Computed values

HSE06 on r2SCAN geometries predicts that an O atom (bonded to 1 In, 1 Ga and 2 Zn; 3.35 Å from the defect) at interstitial H (charge +1; as a hydroxyl; nearest metals Ga at 2.4 Å, Zn at 2.4 Å, Zn at 2.6 Å, Ga at 3.2 Å and Zn at 3.4 Å) in amorphous In-Ga-Zn oxide (In:Ga:Zn = 1:3:6) (remark: such values missed their lab check; a learned potential made the glass) has a ¹⁷O quadrupolar coupling constant C_Q of -1.90 MHz.
r²SCAN gives an O atom (of a hydroxyl; neighbours Zn at 1.96 Å (which has 4 O), In at 2.22 Å (6 O); H at 0.968 Å; 0.97 Å from the defect) at interstitial H (charge -1; as a hydroxyl; nearest metals Zn at 2.4 Å, Ga at 2.9 Å, In at 2.9 Å, In at 2.9 Å and In at 3.0 Å) in amorphous In-Ga-Zn oxide (In:Ga:Zn = 2:1:1) (remark: such values missed their lab check; a learned potential made the glass; it may ionize in a larger cell; metals trap two of the electrons, and in HSE06 such forms are almost never as stable as charge +1) a ¹⁷O quadrupolar coupling constant C_Q of -6.38 MHz and an EFG asymmetry parameter η of 0.39.
HSE06 on r2SCAN geometries predicts that an O atom (bonded to 3 In and 1 Zn; 3.21 Å from the defect) at an O vacancy (charge +2; the missing O was bonded to 4 In; nearest metals In at 2.1 Å, In at 2.3 Å, In at 2.3 Å, In at 2.6 Å and Zn at 3.0 Å) in amorphous ternary oxide containing indium and zinc in a mole ratio of 1 to 1 (remark: such values missed their lab check; a learned potential made the glass; the sign means little, as η is near 1) has a ¹⁷O quadrupolar coupling constant C_Q of 1.92 MHz.
LAK on r2SCAN geometries gives an O atom (bonded to 3 In and 1 Zn; 2.99 Å from the defect) at an O vacancy holding one H (charge -1; as H on metal; the missing O was bonded to 2 In, 1 Ga and 1 Zn; nearest metals Ga at 1.8 Å, Zn at 1.9 Å, In at 2.3 Å, In at 3.5 Å and In at 3.6 Å) in amorphous InGaZnO4 (cooled at 270 K/ps) (remark: such values missed their lab check; a learned potential made the glass; metals trap two of the electrons, and in HSE06 such forms are almost never as stable as charge +1; includes a lasting rearrangement of the glass) a ¹⁷O quadrupolar coupling constant C_Q of 3.37 MHz.